Calculated properties

monoclinic ZrO2 (P21/c, no. 14), substitutional calcium on the zirconium site (CaZr), charge -1, spin 1/2, about C1 symmetry, nucleus: Zr with 7 O at 2.05 to 2.26 Å, 4.77 Å from the atom with the most spin by PBEsol on HSE06 geometries (remark: this charge is never the stable one; the isotropic part is numerically unsure by about 3 MHz; the isotropic part lacks core polarization) => isotropic hyperfine parameter a for zirconium-91 -0.43 MHz
HfZrO4 (Pc), Al on Hf's site next to F on O's site, polar orthorhombic phase, Hf and Zr in alternate (001) planes, charge -1, spin 1/2, on the O site with 2 Hf and 1 Zr at a mean 2.11 Å, about C1 symmetry, nucleus: Zr with 6 O at 2.05 to 2.25 Å and 1 F at 2.56 Å, with the most spin by r2SCAN on HSE06 geometries => Voronoi spin population of the atom 0.442 electrons
low-density a-InGaZnO4 model with ρ = 5.24 g·cm⁻³, Zn atom (bonded to 4 O; 3.41 Å from the defect) at interstitial H (charge +1; as a hydroxyl; nearest metals Zn at 2.5 Å, Zn at 2.6 Å, Ga at 3.3 Å, Zn at 3.4 Å and In at 3.4 Å) by r²SCAN (remark: not checked against measurements; a learned potential made the glass; includes a lasting rearrangement of the glass; without the cell's charged background, about 0.2 eV higher per unit of positive charge; with the core hole its sign may differ) => initial-state Zn 1s binding energy relative to the average for zinc in the defect-free film -0.10 eV, Zn 1s binding energy shift in the initial-state approximation, relative to the same atom without the defect 0.01 eV
TaP (I41md, no. 109), suspended (001)-oriented film, 1.14 nm in thickness,, 8 atomic layers thick, inequivalent surfaces, Ta-terminated top covered by an ordered nitrogen overlayer at 9 atoms nm⁻², T = 300 K, current ∥ the less conductive in-plane ⟨100⟩ axis by PBEsol + non-self-consistent spin-orbit coupling on rescaled r2SCAN geometries (remark: not checked against measurements) => ballistic conductance per unit width G/W 5.00 G₀/nm, ballistic Landauer conductance per cross-sectional area G/A 0.342 ×10¹⁵ S/m², specific ballistic conductance (G/A) divided by its bulk value 9.57, electrical conductivity normalized to the bulk value for the same constant relaxation time 8.20
bimolecular gas-phase exchange RuOF4 + Al(C2H5)3 → RuO(C2H5)F3 + Al(C2H5)2F by ωB97X-D3(BJ) => Ru–F bond distance (reacting bond, first reactant) 1.83 angstrom, Ru-F Mayer BO (reacting bond, reactant 1) 0.83, Hirshfeld partial charge on the Ru atom of the first reactant 1.00 e, r(Al-C) for the reacting bond of reactant 2 1.96 angstrom, MBO(Al–C) for the reacting bond in the second reactant 1.03, q(Al) (Hirshfeld, second reactant) 0.57 e
c-BN, germanium interstitial migration, path: the lowest for long-range travel, charge +2 by r²SCAN (remark: a rival form or path lies close; not checked against measurements) => pressure derivative of the migration barrier, dE_m/dP 0.2 Å³, dE_m/dε for in-plane biaxial strain, (001) plane (ε > 0 in tension, min. over orientations) -77 meV/%, highest slope of migration energy vs. tensile biaxial strain in the (001) plane among hop orientations 38 meV/%, min. dE_m/dε over orientations (uniaxial stress ∥ [110], tensile ε > 0) -367 meV/%, maximum strain derivative of the migration barrier over orientations, uniaxial stress along [110] (tensile strain positive) 290 meV/%
bare tetragonal W2N(001), of the β-Mo2N type, ordered monolayer of the carboxylic acid C5H10O2 (R-COOH → RCOO* + ½ H2, R = butyl), 3.64 molecules/nm², 2 per cell by BEEF-vdW on rev-vdW-DF2 geometries (remark: this kind of calculation missed its lab check; such changes were mostly too negative) => work function change upon coating -1.33 eV
a regular Hf-O bond near the interface of orthorhombic Hf0.5Zr0.5O2(100) on amorphous SiO2, 0.2 Å into the orthorhombic Hf0.5Zr0.5O2 from interface 1, total charge 0, reaction: among the atoms of Hf-O + HF, a step that breaks Zr-O, Hf-O, Hf-O, Hf-O, Si-O and F-H and forms Zr-O, Hf-O, Hf-O, Si-F and O-H by r2SCAN+rVV10 (remark: one path at one site in one model; a more direct path may be much lower; an end point may not be fully relaxed; the path dips below its end; not checked against measurements) => reverse reaction barrier 1.50 eV
MoSi2 (I4/mmm, no. 139), sulfur interstitial migration, direction of maximum diffusivity, which lies in the (001) plane by r2SCAN+rVV10 + harmonic transition-state theory on rescaled r2SCAN geometries and vibrations (remark: not checked against measurements; most of the impurity would be trapped at vacancies, so a measured diffusivity would be lower) => base-10 logarithm of the diffusivity D (m²/s) at 100 °C -21.8, base-10 logarithm of the diffusivity D (m²/s) at 400 °C -15.1, base-10 logarithm of the diffusivity D (m²/s) at 800 °C -12.1, activation energy for diffusion from the Arrhenius slope at 400 °C 1.10 eV, log10 of the diffusion pre-exponential factor D_0 (m²/s) at 400 °C -6.9
gas-phase insertion reaction of SiHCl with TaCl5 giving Ta(SiHCl2)Cl4 by PBE0-D3(BJ)//ωB97X-D3(BJ) (remark: the same calculation in ωB97M-V missed its lab check on transition metals' reaction enthalpies; an atom bridges the metal and another atom in the product) => enthalpy change from reactants to products at 298 K -180.5 kJ/mol
product-side complex on the gas-phase ligand-exchange pathway from In(C2H5)Cl2 + Zn(C2H5)2 to In(C2H5)2Cl + Zn(C2H5)Cl, singlet spin state by ωB97X-D3(BJ) => r(Zn–Cl) for the bond made in the reaction 2.31 angstrom, bond order (Mayer) of the Zn–Cl bond formed on going from reactants to products 0.61
solid Lu(C9H15O2)3(phen) (C9H15O2 has SMILES CC(C)C(=O)C=C([O-])C(C)C), molecular crystal, space group P21/c, 4 formula units per primitive cell, hypothetical packing copied from the Dy analogue by r2SCAN+rVV10//rev-vdW-DF2 (remark: the same calculation in rev-vdW-DF2 missed its lab check on differences between like compounds) => static sublimation energy without vibrational contributions 206.3 kJ/mol, molar enthalpy of sublimation at T = 298 K, taken as the electronic sublimation energy minus 2RT 201.4 kJ/mol
gas-phase adduct of ReCl5 with SiH4 preceding the silylation step that forms Re(SiH3)Cl4 and HCl, total spin 1 by ωB97M-V//ωB97X-D3(BJ) (ωB97X-V for some structures) (remark: not checked against measurements; strong spin-orbit coupling is left out) => enthalpy at 298 K with respect to the infinitely separated reactants 0.8 kJ/mol
the gas-phase dissociative electron attachment e⁻ + GaMe2(hmds) → GaMe(hmds) + CH3⁻, hmds: bis(trimethylsilyl)amido by r2SCAN-D4//ωB97X-D3(BJ) (remark: not checked against measurements) => thermodynamic energy threshold E_thr at 0 K 3.08 eV
amorphous In-Ga-Zn oxide (In:Ga:Zn = 3:2:1), In atom (neighbours O at 2.10, 2.10, 2.15, 2.17 and 2.43 Å; H at 1.87 Å; nearest metal In at 3.12 Å; 1.87 Å from the defect) at an O vacancy holding one H (charge -1; as H on metal; the missing O was bonded to 3 In; nearest metals In at 1.9 Å, In at 2.0 Å, In at 2.4 Å, In at 3.0 Å and Ga at 3.5 Å) by r²SCAN (remark: not checked against measurements; a learned potential made the glass; metals trap two of the electrons, and in HSE06 such forms are almost never as stable as charge +1; without the cell's charged background, about 0.2 eV higher per unit of positive charge; with the core hole its sign may differ) => initial-state In 1s binding energy relative to the average for indium in the defect-free film -0.26 eV, In 1s binding energy shift in the initial-state approximation, relative to the same atom without the defect -0.45 eV
Ge(100)-2×1 fully covered by Cl-Ge-Ge-Cl dimers, recoil ejection of GeCl from the surface, GeCl as a whole, 10.4 eV at 50° off the outward normal, random open azimuth, 3 Ge-Ge bonds to substrate, Ge 2.03 Å below the highest atom, lateral cell 1.28 nm², T 0 K, one MD run by r2SCAN molecular dynamics => E_k of GeCl normal to the surface (t = 19.91 fs) 3.75 eV, E_k of GeCl normal to the surface (t = 40.08 fs) 2.97 eV, E_k of GeCl normal to the surface (t = 61.48 fs) 2.91 eV, E_k of GeCl normal to the surface (t = 84.84 fs) 3.00 eV, E_k of GeCl normal to the surface (t = 106.15 fs) 2.97 eV, E_k of GeCl normal to the surface (t = 126.77 fs) 2.83 eV
product complex of the gas-phase ligand exchange Rh(acac)(cod) + SiH2I2 → Rh(cod)I + SiH2IOC(CH3)(CHC(CH3)(O)), singlet; acac: acetylacetonate, cod: 1,5-cyclooctadiene by PW6B95-D3(BJ)//ωB97X-D3(BJ) (remark: not checked against measurements) => enthalpy at 298 K with respect to the infinitely separated reactants -106.1 kJ/mol
isolated slab with 6 metal-atom layers built from bulk P21/c ZrO2 in the (-111) orientation, clean surfaces, 1 Mg substituting for Zr and 1 O vacancy per 44 Å² cell, dopants in the subsurface (second) cation layer by PBEsol on r2SCAN+rVV10 geometries (remark: not checked against measurements; includes a move of the O vacancy to the surface) => magnesium dissolution energy (rock-salt MgO in, monoclinic ZrO2 out) 1.208 eV per Mg, vacuum-level step change ΔΔE_vac (doped minus undoped, dopant side minus opposite side) -0.61 eV
S diffusing outward at the Rh(100) surface, 1.7 S/nm², subsurface (2.15–4.3 Å) → surface, most stable sites by RPBE on rescaled rev-vdW-DF2 geometries (remark: not checked against measurements; the saddle leads to a state with a displaced host atom) => E_a (overall, without ZPE) 0.31 eV
Co(EtCp)2 adsorbed on Si-terminated CoSi2(111) precovered with 2.0 (EtCp) per nm², 1.49 nm² cell by optB88-vdW//rev-vdW-DF2 (remark: the same calculation in rev-vdW-DF2 missed its lab check on clean surfaces; includes a transfer of charge that depends on the cell, and is probably overstated; the search may have missed a lower arrangement of the layer) => adsorption energy relative to that on the clean surface (positive = destabilized) 0.70 eV
Mo2C (Pbcn), S trapped at a vacancy of Mo, S next to 4 Mo and 2 C, host C displaced off the lattice sites, including the vacancy's formation, S taken from H2S with release of H2, removed Mo referred to the pure element by r2SCAN+rVV10 on rescaled r2SCAN geometries (remark: not checked against measurements) => energy of solution ΔE_sol (ZPE not included) 2.72 eV, solution energy including r2SCAN zero-point energy 2.64 eV
reactant complex of the gas-phase abstraction Pt(acac)2 + NH2 → Pt(CH3C(O)CHC(CH2)O)(acac) + NH3, doublet; acac: acetylacetonate by PBE0-D3(BJ)//ωB97X-D3(BJ) (remark: not checked against measurements) => enthalpy at 298 K with respect to the infinitely separated reactants -15.4 kJ/mol
interstitial hydrogen in amorphous indium gallium zinc oxide (In:Ga:Zn = 1:2:1), 171-atom model no. 8 by r2SCAN + transition-state theory (remark: a learned potential made the glass; the activation energy is too high, to judge by measurements) => log10 of the defect diffusion coefficient in cm²/s for charge state +1 at 100 °C -20.0, log10 of the defect diffusion coefficient in cm²/s for charge state +1 at 200 °C -16.0, log10 of the defect diffusion coefficient in cm²/s for charge state +1 at 300 °C -13.4, log10 of the defect diffusion coefficient in cm²/s for charge state +1 at 400 °C -11.7
LaCl3(10-10) surface, reaction La(PF3)* + PF3(g) → La(PF3)2* at a top La atom (originally bonded to 8 Cl), A = 1.96 nm² per surface cell by r2SCAN+rVV10 (remark: not checked against measurements; a state may be metastable) => reaction energy of the ligand's uptake 0.62 eV